formula & symmetry & functional & result & experiment \\
\hline
Sr2Sc2B2O5(BO3)2 & P-1 & DFT-r2SCAN & D$_{calc}$ 3.65 g/cm^3; signed distance to the hull of all other phases (positive above) 0 meV atom⁻¹; crystal binding energy relative to isolated atoms 6.73 eV per atom & - \\
Cl6 Mn1 Ra2 & No. 225 & r²SCAN+U & mean atomic volume 27 A^3/atom & - \\
FeB2O4 & Pc & r²SCAN+U & max. atomic moment 3.36 μ_B; μ$_{0M}$ 0.00 T; energy of the lowest non-ferromagnetic order relative to the ferromagnetic state -9 meV per magnetic atom & - \\
chalcopyrite CuGaSe$_{2}$ & No. 122 & mTASK & calculated mTASK band gap 1.06 eV & band gap 1.68 eV (chalcopyrite, 300 K) \\
B4 Eu1 Mo2 Si2 & No. 71 & DFT-PBE & D$_{calc}$ 6.53 g/cm^3; signed distance to the hull of all other phases (positive above) 248 meV atom⁻¹; crystal binding energy relative to isolated atoms 5.67 eV per atom; density of states at the Fermi level 0.51 per eV per atom & - \\
Li2BaSrP2 & P-3m1 & DFT-r2SCAN & D$_{calc}$ 3.48 g/cm^3; signed distance to the hull of all other phases (positive above) 1 meV atom⁻¹; crystal binding energy relative to isolated atoms 3.42 eV per atom & - \\
YAuIn & P-62m & DFT-PBE & compression modulus 84 GPa & - \\
Fe1 Li2 O4 Pd1 & No. 119 & DFT-r2SCAN & mean atomic volume 9 A^3/atom & - \\
double perovskite Ba$_{2}$MgMoO$_{6}$ & - & r²SCAN+U & shear modulus 82 GPa; Young's modulus 204 GPa & - \\
Cr1 F6 Lu1 & No. 225 & r²SCAN+U & D$_{calc}$ 4.32 g/cm^3; signed distance to the hull of all other phases (positive above) 35 meV atom⁻¹ & - \\
Mn1 Mo1 Ti1 V1 & No. 216 & DFT-PBE & total magnetic moment per atom 0.0 μ_B/atom & - \\
Ni9 Ta2 Zr1 & No. 139 & DFT-r2SCAN & D$_{calc}$ 11.04 g/cm^3; signed distance to the hull of all other phases (positive above) 24 meV atom⁻¹; crystal binding energy relative to isolated atoms 5.64 eV per atom; density of states at the Fermi level 0.37 per eV per atom & - \\